| crystal | symmetry | theory | lightness in the CIE L*a*b* color space | a* (CIELAB colour) | CIELAB yellow-blue coordinate b* | C* |
|---|---|---|---|---|---|---|
| In2Ni3Se2 shandite | - | r²SCAN | 72 | -1 | 3 | 3 |
| Ti4CSb2P | P-3m1 | r²SCAN | 73 | 7 | 0.00 | 7 |